Calculated properties

| Formula | Symmetry | Case | Theory | Remark | Result |
|---|---|---|---|---|---|
| BeZn4SSe4 | R3m, no. 160 | - | r²SCAN | - | cell volume per atom 21.0 Å^3/atom |
| Ga3Al2BP6 | P3m1 | - | PET-OMat-S (machine-learned potential) | - | minimum optical phonon frequency ω_min at the Γ point (imaginary modes negative) 53.78 1/cm |
| CdHfSb | P4/nmm, no. 129 | - | PET-OMat-S (machine-learned potential) | without LO-TO splitting | top zone-centre optical mode 162 1/cm |
| MgZnCd2Te4 | Cm, no. 8 | biaxial ε_∥ = -3%, (010) plane | LDA | - | E_strained − E_unstrained 12.18 meV per atom; mean biaxial stress (tension positive) -2.046 GPa |